Crystal; Symmetry; Case; Theory; Average volume per atom [Å3/atom]
tetragonal Co₂Ru₃; I4/mmm; uniaxial [001] strain of +2.4%; PET-OMat-S (machine-learned potential); 13
trigonal C₂SiZr; P3m1; -; DFT (PBEsol); 13
Ca2HfO4; I4/mmm; -; HSE06 hybrid DFT; 14
Zr6CN4O; C2; +3% biaxial strain in the (001) plane; r2SCAN meta-GGA; 13
monoclinic Cd₂SSe₃Sn; Cm; ordering with Cm symmetry, 50% of pairs unlike; PET-OMAD-S (machine-learned potential); 27
tetragonal GaInLi₂Se₄; I4̄2m; -; PET-OMAD-S (machine-learned potential); 23
rhombohedral Ge₅NiPt₄Ti₅; R3m; at a pressure of 6 GPa; r2SCAN meta-GGA; 16
tetragonal CSe₂; P4₂/mnm; at a pressure of 1.5 GPa; HSE06+D3; 28
C5H4N2Se2; P21/m; -; r²SCAN+D3(BJ); 12
trigonal CGeSn; P3̄m1; -; r²SCAN+rVV10; 18
tetragonal AsCsK₂O₄; I4̄2m; uniaxial [110] strain of -1%; r2SCAN meta-GGA; 20
orthorhombic IrO₄Ta; Pmn2₁; -; MACE-MPA-0 (machine-learned potential); 12